CuCa<sub>2</sub>Si in #11 / DFT-r2SCAN / elastic constant (C46): 0.3 GPa